{"compound": "SnZr2", "space_group": "I4/mmm", "system": "(100) slab, 9.3 Å film", "method": "WC", "remark": "doubtful: it includes the strain energy of another functional's geometry", "γ_surf [J/m²]": 2.0}
{"compound": "Al4Cu2Co", "space_group": "Cm", "system": "(010) slab, 6.9 Å film", "method": "LDA", "remark": "doubtful: it includes the strain energy of another functional's geometry", "γ_surf [J/m²]": 1.8}
{"compound": "Ni4CaSb2", "space_group": "P42/mnm", "system": "(001) slab, 9.8 Å film", "method": "PBEsol", "γ_surf [J/m²]": 1.4}
{"compound": "InAg2Sr2", "space_group": "C2/c", "system": "(010) slab, 6.1 Å film", "method": "HSE06", "remark": "doubtful: it includes the strain energy of another functional's geometry", "γ_surf [J/m²]": 0.7}
{"compound": "NiPtF2", "space_group": "R-3m", "system": "(11-20) slab, 8.4 Å film", "method": "PBEsol", "γ_surf [J/m²]": 0.7}
{"compound": "Y3Se2", "space_group": "R-3c", "system": "(10-11) surface, 8.5 Å film", "method": "r²SCAN+D3(BJ)-ATM", "γ_surf [J/m²]": 1.0}
{"compound": "BaGa", "space_group": "I4/mmm", "system": "(100) surface, 11.0 Å film", "method": "HSE06", "remark": "doubtful: it includes the strain energy of another functional's geometry", "γ_surf [J/m²]": 0.6}
{"compound": "BaGeOsO6", "space_group": "P312", "system": "(11-20) slab, 10.3 Å film", "method": "MACE-MPA-0 (machine-learned potential)", "γ_surf [J/m²]": 0.5}
{"compound": "Al2Cu4Zr3", "space_group": "C2/m", "system": "(001) slab, 14.1 Å film", "method": "r2SCAN", "γ_surf [J/m²]": 1.5}
{"compound": "CoIr3", "space_group": "P-6m2", "system": "(11-20) slab, 5.4 Å film", "method": "PBEsol", "γ_surf [J/m²]": 3.4}
{"compound": "Al5NAs4", "space_group": "Cm", "system": "(010) slab, 7.7 Å film", "method": "HSE06", "γ_surf [J/m²]": 0.6}
{"compound": "MoPd2", "space_group": "Cmcm", "system": "(100) surface, 8.2 Å film", "method": "HSE06", "remark": "doubtful: it includes the strain energy of another functional's geometry", "γ_surf [J/m²]": 2.3}
{"compound": "Nb2TaHf3C6", "space_group": "C2/m", "system": "(010) slab, 9.6 Å film", "method": "rev-vdW-DF2", "remark": "doubtful: it includes the strain energy of another functional's geometry", "γ_surf [J/m²]": 3.7}
{"compound": "NaF3", "space_group": "R-3m", "system": "(11-20) slab, 7.4 Å film", "method": "PBEsol", "γ_surf [J/m²]": 0.2}
{"compound": "Pd2IrTe6", "space_group": "P-31m", "system": "(10-10) slab, 12.3 Å film", "method": "r²SCAN+SOC", "remark": "doubtful: it includes the strain energy of another functional's geometry", "γ_surf [J/m²]": 0.6}
{"compound": "Sr2RaF6", "space_group": "I4/mmm", "system": "(100) slab, 4.2 Å film", "method": "r²SCAN+rVV10", "γ_surf [J/m²]": 0.6}